DFT results

Compound	System	Method	Remark	Distance of closest approach (at 1 eV) [Å]	Distance of closest approach (at 3 eV) [Å]	Distance of closest approach (at 10 eV) [Å]	Distance of closest approach (at 30 eV) [Å]	Distance of closest approach (at 100 eV) [Å]	Distance of closest approach (at 300 eV) [Å]
two-atom system of uncharged Na and Al in free space	lowest electronic state found, head-on collision, by centre-of-mass energy	scalar-relativistic CCSD(T)	not checked against measurements	2.106	1.803	1.368	1.048	0.787	0.568